First-principles data

1. CuAl2-type Ta2Ni in I4/mcm: r²SCAN formation energy -0.25 eV per atom